Simulation summary

According to r2SCAN meta-GGA, MgPb₂S₂Se (I4/mmm) (2 GPa) has a lowest zone-center optical phonon frequency (negative if imaginary) of 38.00 1/cm.

At the HISS level, AgMnO₂ (C2/m) (under biaxial strain of -2% in the (100) plane) (remark: not the ground state) shows a largest on-site spin moment of 3.500 Bohr magnetons, a strain-induced change in total energy of 7.623 meV atom⁻¹ and an average in-plane stress (tensile positive) of -4.730 GPa.

According to r2SCAN meta-GGA, ordered MgMnSi₀.₇₅Ge₀.₂₅ (I4mm) (remark: not the ground state) has a total magnetic moment per atom of 0.8 Bohr magnetons per atom.

At the DFT (PBEsol) level, Cd4Se3Te (Pmm2) shows a lowest zone-center optical phonon frequency (negative if imaginary) of 33.56 1/cm, a lattice thermal conductivity at 300 K, averaged over x, y and z of 4.740 W m-1 K-1 and a directionally averaged lattice thermal conductivity at 300 K without isotope scattering of 4.803 W m-1 K-1.

At the r2SCAN meta-GGA level, ordered Ga₀.₅Al₀.₅O (R3̄m) (+1.2% strain applied along the [11̄00] axis) shows a lowest zone-center optical phonon frequency (negative if imaginary) of 118.4 1/cm.

At the DFT-LDA level, tungsten ditelluride (WTe₂) (R3m) shows an average volume per atom of 24 A^3/atom.

At the r2SCAN+D3(BJ) level, arsenic sulfoiodide (AsSI) (P2₁/m) (constrained to the AsSBr lattice) (remark: without LO-TO splitting) shows a top zone-centre optical mode of 333 1/cm.

At the DFT (PBEsol) level, ordered RhGa₀.₂₅Al₀.₇₅ (P4/mmm) shows an elastic constant C33 of 321.5 GPa, an elastic constant C44 of 115.8 GPa, a Poisson's ratio from the Hill-averaged bulk and shear moduli of 0.296, a longitudinal wave speed c_L in a polycrystal of 6.278 km s⁻¹, a transverse elastic wave velocity in the polycrystal of 3.379 km s⁻¹ and a Debye temperature Θ_D from the average sound velocity of 475.4 K.